Computed values

Q: What does r2SCAN on HSE06 geometries give for a V_Si center in hafnon (hafnium silicate) (charge +2, spin 2, about Cs symmetry, nucleus: Hf with 8 O at 2.06 to 2.30 Å, 4.68 Å from the atom with the most spin) (remark: a lower, rearranged state exists; the state is in doubt)?
A: The integrated spin magnetization in the atom's Voronoi volume is -0.018 electrons.

Task: estimate the PBEsol on HSE06 geometries result for the (C_Ge–H_i) defect complex in germanium-I (at the measured lattice, charge 0, spin 1/2, about C3v symmetry, nucleus: Ge with 1 H at 2.17 Å and 3 Ge at 2.41 to 2.42 Å, with the most spin).
Answer: integrated spin magnetization in the atom's Voronoi volume 0.324 electrons

Task: estimate the r2SCAN on HSE06 geometries result for the (Ga_Si–Si_C) defect complex in 4H-silicon carbide (4H polytype, charge 0, spin 1/2, on the hexagonal site of Si and the quasi-cubic site of C, about Cs symmetry, nucleus: C with 3 Si at 1.85 to 1.86 Å and 1 Ga at 1.95 Å, 3.28 Å from the atom with the most spin).
Answer: integrated spin magnetization in the atom's Voronoi volume 0.041 electrons

Q: What does PBEsol on HSE06 geometries give for the (Ge_Al–Si_Al) defect complex in wurtzite aluminum nitride (charge +1, spin 1/2, about Cs symmetry, nucleus: Si with 4 N at 1.72 to 1.80 Å, part of the defect, 3.22 Å from the atom with the most spin) (remark: this charge is never the stable one)?
A: The integrated spin magnetization in the atom's Voronoi volume is 0.025 electrons.

Task: estimate the HSE06 result for the (Sc_Hf–Y_Hf) defect complex in HZO (space group Pc) (polar orthorhombic phase, Hf and Zr in alternate (001) planes, charge -1, spin 1/2, about C1 symmetry, nucleus: Sc with 7 O at 2.05 to 2.32 Å, part of the defect, 2.05 Å from the atom with the most spin) (remark: this charge is never the stable one).
Answer: integrated spin magnetization in the atom's Voronoi volume -0.017 electrons, l = 0 projected spin population in the atom's PAW sphere -0.002 electrons, p-orbital spin population in the atom's PAW sphere -0.003 electrons and d-orbital spin population in the atom's PAW sphere -0.017 electrons

Q: What does DD-PBE0 on HSE06 geometries give for the (As_Ga–Ga_As) defect complex in zinc-blende gallium arsenide (space group F-43m) (charge -1, spin 1/2, about C3v symmetry, nucleus: Ga with 4 As at 2.45 to 2.46 Å, 6.11 Å from the atom with the most spin, mean of 6 alike) (remark: this charge is never the stable one)?
A: The integrated spin magnetization in the atom's Voronoi volume is 0.010 electrons.

Task: estimate the HSE06 result for C on O's site next to La on Hf's site in HfO2 (space group Pca21) (charge 0, spin 1/2, on the O site with 4 Hf at a mean 2.18 Å, about C1 symmetry, nucleus: Hf with 6 O at 1.99 to 2.30 Å and 1 C at 2.17 Å, 2.17 Å from the atom with the most spin) (remark: the electron may be partly the host's own).
Answer: integrated spin magnetization in the atom's Voronoi volume 0.022 electrons, p-orbital spin population in the atom's PAW sphere 0.001 electrons and d-orbital spin population in the atom's PAW sphere 0.020 electrons

Task: estimate the r2SCAN on HSE06 geometries result for Co on Si's site in Si2N2O (space group Cmc21) (charge +1, spin 3, about C1 symmetry, nucleus: Co with 1 O at 1.74 Å and 3 N at 1.80 to 1.91 Å, part of the defect and with the most spin).
Answer: integrated spin magnetization in the atom's Voronoi volume 3.045 electrons

Q: What does r2SCAN on HSE06 geometries give for the (B_C–Sn_C) defect complex in cubic diamond (carbon) (charge 0, spin 1/2, about C3v symmetry, nucleus: C with 4 C at 1.52 to 1.54 Å, 3.62 Å from the atom with the most spin, mean of 3 alike)?
A: The integrated spin magnetization in the atom's Voronoi volume is 0.017 electrons.

Q: What does DD-PBE0 on HSE06 geometries give for the (Ga_Si–Mn_i) defect complex in diamond cubic silicon (space group Fd-3m) (charge 0, spin 2, about Cs symmetry, nucleus: Si with 3 Si at 2.34 to 2.39 Å, 1 Ga at 2.45 Å and 1 Mn at 2.77 Å, 2.77 Å from the atom with the most spin)?
A: The integrated spin magnetization in the atom's Voronoi volume is 0.024 electrons.

Task: estimate the HSE06 result for Mg on In's site next to Zn on In's site in bixbyite In2O3 (space group Ia-3) (charge -1, spin 1/2, on the In site with 6 O at a mean 2.18 Å and the In site with 6 O at a mean 2.19 Å, about C1 symmetry, nucleus: In with 6 O at 2.13 to 2.25 Å, 4.8 Å from the atom with the most spin) (remark: this charge is never the stable one).
Answer: integrated spin magnetization in the atom's Voronoi volume 0.000 electrons, l = 0 projected spin population in the atom's PAW sphere -0.001 electrons and d-orbital spin population in the atom's PAW sphere 0.001 electrons

Task: estimate the r2SCAN on HSE06 geometries result for the (N_O–V_O) defect complex in hexagonal lanthanum oxide (charge 0, spin 1/2, on the O site with 6 La at a mean 2.73 Å and the O site with 4 La at a mean 2.39 Å, about Cs symmetry, nucleus: La with 6 O at 2.30 to 2.73 Å, with the most spin).
Answer: integrated spin magnetization in the atom's Voronoi volume 0.133 electrons

Q: What does HSE06 give for the (Sc_Mg–V_O) defect complex in magnesium oxide (space group Fm-3m) (charge 0, spin 1/2, about C2v symmetry, nucleus: Sc with 5 O at 2.13 to 2.25 Å, part of the defect and with the most spin)?
A: The integrated spin magnetization in the atom's Voronoi volume is 0.668 electrons, the l = 0 projected spin population in the atom's PAW sphere is 0.009 electrons, the p-orbital spin population in the atom's PAW sphere is 0.014 electrons and the d-orbital spin population in the atom's PAW sphere is 0.611 electrons.

Q: What does PBEsol on HSE06 geometries give for Mg on Al's site next to Y on Al's site in alpha-Al2O3 (space group R-3c) (charge 0, spin 1/2, about C1 symmetry, nucleus: Y with 8 O at 2.07 to 3.05 Å, part of the defect, 4.12 Å from the atom with the most spin)?
A: The integrated spin magnetization in the atom's Voronoi volume is 0.014 electrons.

Task: estimate the DD-PBE0 on HSE06 geometries result for the (B_Si–Na_i) defect complex in quartz (silica) (space group P3221) (charge -1, spin 1/2, about C1 symmetry, nucleus: Si with 4 O at 1.66 to 1.75 Å, with the most spin) (remark: this charge is never the stable one).
Answer: integrated spin magnetization in the atom's Voronoi volume 0.519 electrons

Task: estimate the r2SCAN on HSE06 geometries result for the (Mg_Zr–Ta_Zr) defect complex in baddeleyite (zirconia) (charge 0, spin 1/2, about C1 symmetry, nucleus: Mg with 6 O at 2.08 to 2.24 Å, part of the defect, 2.18 Å from the atom with the most spin) (remark: this charge is never the stable one).
Answer: integrated spin magnetization in the atom's Voronoi volume -0.004 electrons

Q: What does DD-PBE0 on HSE06 geometries give for a Pd_Ti center in antiferrodistortive strontium titanate (charge -2, spin 1, about Ci symmetry, nucleus: Ti with 6 O at 1.80 to 2.02 Å, 3.89 Å from the atom with the most spin, mean of 2 alike) (remark: some of the distortion may be the host's own)?
A: The integrated spin magnetization in the atom's Voronoi volume is 0.028 electrons.

Task: estimate the DD-PBE0 on HSE06 geometries result for an Au_Si center in zinc-blende SiGe (an ordered alloy, charge +1, spin 1, about C1 symmetry, nucleus: Si with 4 Ge at 2.38 to 2.42 Å, 3.98 Å from the atom with the most spin) (remark: the ground state is unsure).
Answer: integrated spin magnetization in the atom's Voronoi volume 0.028 electrons

Q: What does PBEsol on HSE06 geometries give for vanadium (V, which isn't a vacancy) on Ti's site in rutile TiO2 (space group P42/mnm) (charge 0, spin 1/2, about C2v symmetry, nucleus: Ti with 6 O at 1.90 to 2.01 Å, 2.92 Å from the atom with the most spin, mean of 2 alike) (remark: its structure isn't quite that of the measured centre)?
A: The integrated spin magnetization in the atom's Voronoi volume is 0.026 electrons.

Task: estimate the DD-PBE0 on HSE06 geometries result for Zn on Ga's site next to Zn on Ga's site in zinc-blende GaP (space group F-43m) (charge -1, spin 1/2, about C2v symmetry, nucleus: P with 3 Ga at 2.34 to 2.36 Å and 1 Zn at 2.39 Å, 3.82 Å from the atom with the most spin, mean of 2 alike) (remark: probably depends on the cell's size).
Answer: integrated spin magnetization in the atom's Voronoi volume 0.082 electrons

Q: What does r2SCAN on HSE06 geometries give for a Ru_Ga center in α-gallium nitride (charge -1, spin 2, about Cs symmetry, nucleus: Ru with 4 N at 2.13 to 2.16 Å, part of the defect and with the most spin) (remark: the ground state is unsure)?
A: The integrated spin magnetization in the atom's Voronoi volume is 2.950 electrons.